Simulation summary

A neutral Ti vacancy (site 1 of 3) in HfTi (Cm) (36-atom cell, Hf-rich) was studied in PET-MAD-S 1.6 (machine-learned potential), where its E_f equals 1.90 eV.
Within MACE-MPA-0 (machine-learned potential), a neutral H interstitial in TaNbC2 (R-3m) (28-atom cell, from the pure elements) is found to have an E_f of 1.17 eV.
Within DFT-PBEsol, V_Sb⁰ in B3 aluminum antimonide (32-atom simulation cell, Sb-rich chemical potentials) (remark: doubtful: it includes the strain energy of another functional's geometry) is found to have an E_f of 3.91 eV.
A neutral Al vacancy (11-fold site) in δ-Pd2Al3 (P-3m1) (30-atom cell, Pd-rich) was studied in DFT (LDA) (remark: doubtful: it includes the strain energy of another functional's geometry), where its E_f equals 1.36 eV.
Within SevenNet-0 (machine-learned potential), Si_Ge⁰ in ordered MgGe0.5Si0.5O3 (No. 146) (40-atom host supercell, chemical potentials taken from the elemental phases) is found to have an E_f of -2.80 eV.
Within DFT-r2SCAN, a neutral H interstitial in ZrN (P63/mmc) (36-atom cell, Zr-rich) is found to have an E_f of 0.48 eV.
Within DFT (LDA), V_N⁰ (site 1 of 4) in α-germanium nitride (28-atom simulation cell, N-rich chemical potentials) (remark: doubtful: it includes the strain energy of another functional's geometry) is found to have an E_f of 3.24 eV.
Within MACE-MPA-0 (machine-learned potential), a neutral Al vacancy in Hf6Al2CN (C2/m) (30-atom cell, from the pure elements) is found to have an E_f of 2.45 eV.
Within DFT-PBEsol, P_Al⁰ in wurtzite aluminum phosphide (No. 186) (36-atom simulation cell, P-rich chemical potentials) is found to have an E_f of 1.63 eV.
V_N⁰ (site 4 of 4) in ordered Sc0.5In0.5N (No. 10) (24-atom host supercell, chemical potentials taken from the elemental phases) was studied in PET-OMat-S (machine-learned potential), where its E_f equals 1.63 eV.
Within PET-OMat-S (machine-learned potential), Al_Ir⁰ in CsCl-type IrAl (32-atom simulation cell, Al-rich chemical potentials) is found to have an E_f of 0.35 eV.
Within DFT-PBE, a neutral S interstitial in Sn2S3Te (Ima2) (24-atom cell, from the pure elements) is found to have an E_f of 0.48 eV.
Within MACE-MPA-0 (machine-learned potential), V_Te⁰ (site 1 of 4) in MoSeTe (No. 8) (24-atom host supercell, chemical potentials taken from the elemental phases) (remark: doubtful: it includes the strain energy of another functional's geometry) is found to have an E_f of 1.81 eV.
Ge_i⁰ in ordered Si2.5Ge0.5N4 (No. 6) (28-atom host supercell, chemical potentials taken from the elemental phases) was studied in DFT-PBE (remark: doubtful: it includes the strain energy of another functional's geometry), where its E_f equals 5.73 eV.
Within MACE-MPA-0 (machine-learned potential), a neutral Be-on-As antisite (site 1 of 3) in Be2Si2As3P (Pm) (32-atom cell, from the pure elements) is found to have an E_f of 3.01 eV.
Within RPBE, Li_i⁰ in ordered Sn0.5Si0.125Ge0.375 (No. 156) (32-atom host supercell, chemical potentials taken from the elemental phases) (remark: doubtful: it includes the strain energy of another functional's geometry) is found to have an E_f of 0.12 eV.